With DFT (LDA), we obtain for SnSi5 (space group P3m1) a C44 of 48.94 GPa.